Calculated properties

r²SCAN predicts that vanadium (V, which isn't a vacancy) on Ca's site in CaF2 (space group Fm-3m) has a distance between V and its nearest neighbor F in the -1 charge state of 2.08 angstrom, a V displacement from the ideal lattice site, charge state -1 of 1.03 angstrom, a distance between V and its nearest neighbor F in the -3 charge state of 2.13 angstrom and a V displacement from the ideal lattice site, charge state -3 of 0.95 angstrom.
r²SCAN predicts that the Au-H pair (Au_Si–H_i) in diamond cubic silicon (space group Fd-3m) (charge 0, Cs symmetry, local vibrational mode: the highest of 2, mainly a stretch of Au-H) (remark: the ground state's spin is unsure) has a harmonic wavenumber of 1567 cm-1, a harmonic vibrational frequency (64-site supercell, single k-point) of 1546 cm-1 and a harmonic wavenumber with deuterium substituted for the hydrogen atom of the defect of 1112 cm-1.
a collision-limit estimate on PBE0-D3(BJ) gives the gas-phase reaction Sn(OtBu)2 → Sn(OtBu) + OtBu (remark: not checked against measurements) an upper limit of log10 k∞ (k∞ in s⁻¹) at 200 °C of -16.7, an upper limit of log10 k∞ (k∞ in s⁻¹) at 300 °C of -10.2 and an upper limit of log10 k∞ (k∞ in s⁻¹) at 400 °C of -5.7.
r²SCAN+rVV10 gives the removal of one surface atom as Ni(g) on Br-covered NiAl(110) at a coverage of 1.1 Br atoms/nm², starting from the clean surface (0.92 nm² cell) (remark: not checked against measurements; an upper bound) an energy cost of removal at the easiest site found, with any ligands abstracted from the surface of 5.49 eV.
r²SCAN predicts that an O atom (bonded to 3 In and 1 Ga; 3.33 Å from the defect) at an O vacancy holding one H (charge -1; as H on metal; the missing O was bonded to 2 In and 2 Zn; nearest metals Ga at 1.6 Å, In at 1.6 Å, Zn at 2.1 Å, Ga at 3.2 Å and Zn at 3.4 Å) in amorphous In-Ga-Zn-O (In:Ga:Zn = 3:1:1) (remark: not checked against measurements; a learned potential made the glass; it may ionize in a larger cell; metals trap two of the electrons, and in HSE06 such forms are almost never as stable as charge +1; without the cell's charged background, about 0.2 eV higher per unit of positive charge; with the core hole its sign may differ) has an initial-state O 1s core-level binding energy shift relative to the O average in the defect-free film of 0.11 eV and an O 1s binding energy shift in the initial-state approximation, relative to the same atom without the defect of -0.30 eV.
PBE0-D3(BJ)/SMD//B3LYP-D4 predicts that the Si(NH2)3-OSiH3 + HF2⁻ reaction in water (Si–O cleavage, silicon oxynitride cluster model) (3 further explicit waters, etchant at 1 mol/L, associative path) (remark: this method missed its lab check; probably overstates the barrier, as another protonated group would leave first) has an activation free energy at 25 °C (largest rise from the reactants or any earlier minimum) of 79.7 kJ/mol and a log10 of the per-bond transition state theory rate in s⁻¹ at 25 °C in 1 M etchant of -1.2.
ωB97M-V/SMD//B3LYP-D4 predicts that the Si–N bond-breaking reaction between HF2⁻ and a cluster mimicking silicon nitride (Si(NH2)2F-NHSiH3) under aqueous conditions (3 further explicit waters, etchant at 1 mol/L, associative path) (remark: this method missed its lab check; the change with temperature is unreliable; probably overstates the barrier, as another protonated group would leave first; another path, with a much lower barrier, may be taken instead; ωB97M-V's Si-N barriers are far below those from measured etch rates) has an activation free energy at 80 °C (largest rise from the reactants or any earlier minimum) of 54.5 kJ/mol and a log10 of the per-bond transition state theory rate in s⁻¹ at 80 °C in 1 M etchant of 4.8.
r²SCAN+rVV10 predicts that the etch step (*O)3Si(OH) + HF(g) → (*O)2SiF(OH) + *OH (HF breaking the Si-O back bond, with a neighbouring group of the surface as the proton's relay) on a-SiO2 with a free-OH surface coverage of 1.4 groups/nm² (at the Si that starts bonded to O at 1.62, O at 1.63, O at 1.65 and O at 1.66 Å, whose 1.63 Å bond breaks, 1.45 nm² cell) (remark: one patch of a glass that a learned potential made; one site of one small amorphous model; other bonds change too; the surface is metastable, as it has a lower form) has a ZPE correction to the activation energy from the adsorbed state of -0.04 eV, a ZPE(TS) − ZPE(separated reactants) of 0.05 eV and a zero-point vibrational energy (ZPVE) contribution to the reaction energy from isolated reactants to product of 0.12 eV.
r²SCAN gives C on Si's site next to O on N's site in beta-Si3N4 (space group P63/m) (in its lowest form at each charge) (remark: not checked against measurements) a donor level (0/+) above Ev of 2.58 eV, a pressure derivative of the (+1/0) level position above the valence-band maximum of 4 meV/GPa and a pressure coefficient of EC − ε(+1/0) of 10 meV/GPa.
B3LYP-D4/C-PCM with no outer waters gives aqueous-phase [Co(NH3)5(H2O)]3+ (octahedral, singlet) a shortest bond length from Co to ammonia of 1.938 Å, a longest bond length from Co to ammonia of 1.971 Å and a bond length R(Co–OH₂) of 1.992 angstrom.
rev-vdW-DF2 predicts that TaCl5 adsorbed on bare cubic TaN(100), distorted (coverage 0.65 per nm², intact) (remark: the same calculation in r2SCAN+rVV10 missed its lab check; the thin slab distorts; the surface is metastable, as it has a lower form) has an adsorption energy E_ads (negative = exothermic) of -5.06 eV.
ωB97M-V//PBE0-D3(BJ) gives the gas-phase reaction Ta(N(CH3)2)5 → Ta(CH3NCH2)(N(CH3)2)3 + HN(CH3)2 (remark: not checked against measurements) a reaction enthalpy at 298 K of 100.6 kJ/mol.